Calculated properties

We ran r²SCAN+rVV10 on a free-standing (001) film of 6 cation layers cut from monoclinic (P21/c) ZrO2 (2×1 cell, bare, doped with 1 Al for Zr and 1 F for O per 54 Å² cell, dopants in the middle layers) (remark: not checked against measurements) and found that its solution energy per Al, taking up corundum and HF and giving off monoclinic ZrO$_{2}$ and H$_{2}$O is 0.219 eV per Al and its unsigned change in vacuum-level step relative to the undoped film is 0.12 eV.
We ran LDA on r²SCAN+rVV10 geometries on an isolated TiO$_{2}$(101) slab of 6 cation layers cleaved from bulk anatase (I41/amd) (1 Al_Ti and 1 H_i in a bare 2×1 cell of 39 Å², dopants in the first cation layer) (remark: not checked against measurements) and found that its solution energy (taking up corundum and H2O and giving off rutile TiO2) is -0.339 eV per Al and its Δ(E$_{vac}$,near − E$_{vac}$,far) on doping (faces near to and far from the dopants) is -0.58 eV.
When a free-standing (101) film of 6 cation layers cut from tetragonal (P42/nmc) HfO2 (indexed on a 3.6 × 3.6 × 5.2 Å cell, with 2 H2O taken up on each face, doped with 1 Al for Hf and 1 interstitial H per 45 Å² cell, dopants in the outermost cation layer at the face with the lower vacuum level before doping) is calculated with r²SCAN+rVV10 (remark: not checked against measurements; the doped film is only metastable), the solution energy E$_{sol}$ of Al from corundum and H$_{2}$O, with release of monoclinic HfO$_{2}$ is -0.562 eV per Al.